First-principles data

According to MACE-MPA-0 (machine-learned potential), NiPd2Te2 (space group No. 72) has a formation energy per atom of -0.3 eV/atom.